DFT results

Within PBEsol, ZnMn2SnO6 (R3) (no spin) is found to have an E − EFM (FM-initialized reference) of 944.6 meV per Mn atom.